crystal	symmetry	case	functional	remark	result
dissociation of adsorbed NH3 into adsorbed NH2 and H on Ru(0001)	-	-	RPBE//rev-vdW-DF2	-	activation energy from the adsorbed reactant 1.36 eV; energy of the activated complex relative to the reactant in the gas phase 0.72 eV
one P atom filling a monovacancy 1.2 Å beneath the Cu(110) surface	-	relaxed P position: off-site	rev-vdW-DF2	-	P z-coordinate relative to the top atoms of the clean slab (positive towards vacuum) 0.84 angstrom; off-site displacement of P 2.00 angstrom; distance from the phosphorus atom to its nearest copper neighbor 2.27 angstrom; atoms-in-molecules (AIM) charge of phosphorus -0.33 e; maximum atomic displacement d_max in the host 0.12 angstrom
4H-SiC	P6_3mc	Cr replacing Si, at the 2b Wyckoff position with 4 C nearest neighbours, average distance 1.89 Å	DFT (r2SCAN)	-	local magnetic moment on the Cr atom in charge state -1, within its PAW sphere 2.38 μB
the reaction Al(CH3)2Cl* → Al(CH3)2* + Cl* on Al/Sc-terminated Al3Sc(111)	-	-	RPBE//rev-vdW-DF2	no saddle, as the path falls straight to the products	Ea along the proposed path (from the adsorbed reactant) 0.23 eV; maximum energy along the proposed reaction path, relative to the gas-phase reactant -0.36 eV
gaseous YCp2	-	name: bis(cyclopentadienyl)yttrium	ωB97X-D3(BJ)	-	zero-point energy 4.590 eV
non-crystalline In–Ga–Zn oxide with [In]:[Ga]:[Zn] = 1:3:6	-	In atom (neighbours O at 2.03, 2.11, 2.14, 2.19 and 2.41 Å; nearest metal Ga at 3.18 Å; 4.86 Å from the defect) at an O vacancy (charge +1; the missing O was bonded to 2 Ga and 2 Zn; nearest metals Ga at 1.8 Å, Zn at 2.2 Å, Zn at 2.4 Å, Ga at 3.0 Å and Zn at 3.1 Å)	DFT (r2SCAN)	a learned potential made the glass; it may ionize in a larger cell; this form is never the stable one in HSE06	s contribution to the local spin moment in the PAW sphere 0.006 electrons; p spin population ρp inside the atom's PAW sphere 0.002 electrons; spin-up minus spin-down d occupation in the atom's PAW sphere 0.000 electrons
isolated Nb atom on suspended pristine bilayer SiO2 (hexagonal)	-	at the transition state for crossing the sheet	r2SCAN+rVV10	-	out-of-plane distance from the centre plane of the sheet 1.13 angstrom; electrons lost by Nb according to Bader charge analysis 0.33 e; Hirshfeld magnetic moment of Nb 3.81 μB; spin moment of the whole cell (N↑ − N↓) 5 μB; shortest Nb-O distance 2.40 angstrom; shortest Nb-Si distance 3.01 angstrom
HF2⁻-induced Si–C bond scission in Si(CH3)2(OH)–CH3 (low-k OSG cluster model) in aqueous solution	-	with 3 extra water molecules treated explicitly, 1 mol L⁻¹ etchant, direct pathway involving no adduct	ωB97M-V/C-PCM//B3LYP-D4	this method missed its lab check; B3LYP-D4 and ωB97M-V disagree, so the saddle may be misplaced	maximum Gibbs energy rise from the reactants or any minimum to a later transition state at 25 °C 168.7 kJ/mol; log10 of the Eyring rate constant per bond (s⁻¹) at 25 °C and 1 M etchant -16.8
gas-phase dissociation AuMe(CO)⁻ → Au(CO) + CH3⁻	-	-	ωB97M-V//ωB97X-D3(BJ)	not checked against measurements	dissociation energy D_0 3.57 eV
Rh(C2H5)(CO)2* → Rh(CO)2* + C2H5* on Al/Rh-terminated RhAl(110)	-	-	rev-vdW-DF2	-	d(Rh–C) at the transition state for the bond being cleaved 2.83 angstrom; modulus of the imaginary harmonic frequency of the transition structure on a rigid slab 62 cm-1; q_Bader(ads) at the TS -1.02 e; ΔZPE‡ (forward) -0.07 eV
ZnGaInO4	P2/m	Rh replacing Ga, ordered cation distribution, stable (not metastable) configuration for each charge state	hybrid DFT (HSE06)	not checked against measurements	formation energy relative to the unstrained crystal at -1.5% hydrostatic volume strain, charge +2, Fermi energy at the valence band edge 136 meV; formation energy relative to the unstrained crystal at +1.5% hydrostatic volume strain, charge +2, Fermi energy at the valence band edge -131 meV; ΔE_form (-2% biaxial strain, (001) plane, q = +2, EF at VBM) -52 meV; ΔE_form (+2% biaxial strain, (001) plane, q = +2, EF at VBM) 5 meV; change in defect formation energy at -1% strain under uniaxial stress along [100], charge state +2, Fermi level at the VBM 15 meV; change in defect formation energy at +1% strain under uniaxial stress along [100], charge state +2, Fermi level at the VBM -19 meV
a-Al2O3 with an OH site density of 7.2 sites/nm²	-	reaction O-H* + WCl5 → O-WCl4* + HCl, in-plane cell area 1.11 nm², pressure of the gas 10 Pa	transition-state theory on r2SCAN+rVV10	this method missed its lab check on sticking probabilities; a lower path may exist; includes a surface proton's move; one patch of a glass that a learned potential made; the adsorbed molecule has a nearly broken bond; the slab has a lower form; with estimated vibrations	Arrhenius activation energy of the surface reaction starting from the adsorbed state at 250 °C 0.88 eV; log10 of the pre-exponential factor for the reaction from the adsorbed state in s⁻¹ at 250 °C 13.7; log10 of the rate constant from the adsorbed state in s⁻¹ at 250 °C 5.3
the reaction AlH2F* → AlH2* + F* on Al-terminated γ-TiAl(110)	-	-	harmonic transition-state theory on rev-vdW-DF2	this method missed its lab check on barriers	common logarithm of the rate constant of the back reaction in s⁻¹ per site, at 300 °C and unit coverages 11.8; log10 γ at 300 °C, γ = reaction probability per gas-surface collision 0.0
low-cristobalite SiO2 (101) facet terminated by single silanols at 4.9/nm²	-	C atom (in C10H11HfO; bonded to H, 2 C and Hf; one of 10 alike) of the adsorbed product of the step O-Hf(C5H5)2Cl* + H2O → O-Hf(C5H5)2(OH)* + HCl (earlier: HfCp2Cl2 binds at O-H and loses Cl as HCl), surface coverage 0.61 nm⁻²	r2SCAN on r2SCAN+rVV10 geometries	the product may have lower forms	ground-state QTAIM charge of C -0.19 e; Q_Bader of C (final state, incl. core-hole charge) -1.28 e; adsorbate Bader electron gain in the core-hole state (overstates charge transfer) 0.09; spread of initial-state C 1s binding-energy shifts over like sites (maximum minus minimum) 0.38 eV
NMe3 adsorbed on bare β-Mo2N(001)	-	coverage 0.69 per nm², intact	r2SCAN+rVV10	the surface is metastable, as it has a lower form	adsorption-induced deformation energy of the surface 0.13 eV; energy cost of distorting the adsorbate from its free geometry to its adsorbed geometry 0.06 eV; interaction energy of the deformed adsorbate and surface -1.68 eV; ΔEc,nl on adsorption (nonlocal dispersion term) -0.46 eV
the reaction CH3CCHCCH3* → CH3CCHCCH2* + H* on Al/Ni-terminated NiAl(110)	-	-	optB88-vdW//rev-vdW-DF2	the same calculation in rev-vdW-DF2 missed its lab check	activation energy from the adsorbed reactant 0.54 eV
Al3Ni2Lu	P6/mmm	r2SCAN lattice parameters and atomic positions	HSE06 + Boltzmann transport with a constant mean free path	not checked against measurements	three-axis-averaged transverse orbital Δρ/ρ(0) at Bℓ = 100 T nm (ℓ the mean free path) 5.2 %; three-axis-averaged transverse orbital Δρ/ρ(0) at Bℓ = 1000 T nm (ℓ the mean free path) 100 %; orbital LMR at B × MFP = 100 T nm (mean of three axes) 2.3 %; orbital LMR at B × MFP = 1000 T nm (mean of three axes) 29 %
non-crystalline In–Ga–Zn oxide with [In]:[Ga]:[Zn] = 1:3:2	-	In atom (with a share of the trapped electrons; neighbours O at 2.10, 2.22, 2.30 and 2.49 Å; nearest metal Ga at 2.65 Å; 3.44 Å from the defect) at interstitial H (charge -1; as a hydroxyl; nearest metals Ga at 2.4 Å, Zn at 2.5 Å, Zn at 2.5 Å, Zn at 2.7 Å and Ga at 2.7 Å)	LAK on r2SCAN geometries	such values missed their lab check, which had only other elements; a learned potential made the glass; metals trap two of the electrons, and in HSE06 such forms are almost never as stable as charge +1; includes a lasting rearrangement of the glass; the sign means little, as η is near 1	C_Q(¹¹⁵In) -479 MHz; electric-field-gradient (EFG) asymmetry η 0.88
LaF3(0001)	-	reaction La(dmae)* + 2 F* → La vacancy + LaF2(dmae)(g) (dmae = 2-dimethylaminoethoxide) at a top La atom (originally bonded to 9 F), 1.33 nm² cell	RPBE//r2SCAN+rVV10	not checked against measurements	energy cost of releasing the etch product from the surface into the gas phase 2.63 eV
an O vacancy in a stack of amorphous SiO2 between W(110) electrodes with 1.8 more O per nm²	-	1.7 Å from the electrode's outer plane at interface 2, at a site bonded to 1 Si + 2 W, 8.8×10¹³ per cm²	hybrid DFT (HSE06)	one site in one model; includes a wider rearrangement of the stack; not checked against measurements	E_f at the electrode's EF (O2 molecule reference) 3.77 eV; O scavenging energy with the electrode interior taking up this site's O interstitially (negative = energy gain) 4.64 eV; energy change on moving this site's O atom to the closer interface (negative if energetically favorable) -0.02 eV
perovskite-phase SrTiO3 with Ba occupying 1 of the Sr sites in 4 formula units	-	(001) film clamped to the lattice of SrRuO3, space group Pm, pseudocubic axes a ≤ b, single domain at 0 K and fixed strain	r2SCAN+rVV10 with PBEsol's Born charges and ε∞	this method missed its lab check; for one orientation of the dopants; seems to include a switch that may be irreversible; the cell is polar, so this may be a frozen ferroelectric's response; r2SCAN+rVV10 missed a lab check of how strain shifts anatase's soft mode; omits the quantum motion that keeps real SrTiO3 non-polar	induced OOP polarization at 1 MV/cm (dielectrically softer sense) 45.99 μC/cm2; capacitive energy density at 1 MV/cm (E ⊥ film plane, softer bias direction) 2.71 J/cm³
HfO2(001) (monoclinic, clean surface)	-	ordered monolayer of the phosphonic acid C12H11O3P (R-PO(OH)2 → RPO3H* + H*, R = biphenyl-4-yl, H* on a surface anion), areal density 2.53 nm⁻², 2-molecule supercell	BEEF-vdW on rev-vdW-DF2 geometries	not checked against measurements; protons moved, so the layer isn't quite the equation's product; includes a rearrangement of the surface	reaction energy per molecule relative to the uncoated surface and gas-phase molecules (negative = favorable) -3.28 eV
one Ni atom on suspended single-layer 1H-MoSe2 with two adjacent Se2 double vacancies, each an empty column	-	relaxed adsorbed position, 77 atoms per periodic cell of the sheet	r2SCAN+rVV10	-	HOMO level, with the atom-side vacuum level as zero -5.38 eV; E_LUMO vs. vacuum level on the side with the atom -4.81 eV
gas-phase dissociation SnMeF⁺ → SnMe⁺ + F	-	-	ωB97M-V//ωB97X-D3(BJ)	not checked against measurements	dissociation energy D_0 3.13 eV